ordered Cs₀.₂₅Na₀.₇₅PbCl₃ (Im3̄, cubic) by r²SCAN+rVV10 → electrons per atom (filled shells, Cs 5p) 6.0, band centre from the valence band top (filled shells, Cs 5p) -7.43 eV, electrons per atom (filled shells, Pb 6s) 2.0, band centre from the valence band top (filled shells, Pb 6s) -6.49 eV, electrons per atom (filled shells, Pb 6p) 1.3, electrons per atom (filled shells, Cl 3p) 5.6
Y₄Ru₂Zn (R3̄m, rhombohedral) by r2SCAN meta-GGA → electrons per atom (filled shells, Y 4d) 2.1, band centre from the Fermi level (filled shells, Y 4d) -1.77 eV, electrons per atom (filled shells, Ru 4d) 7.6, band centre from the Fermi level (filled shells, Ru 4d) -1.73 eV, electrons per atom (filled shells, Zn 3d) 9.9, band centre from the Fermi level (filled shells, Zn 3d) -7.46 eV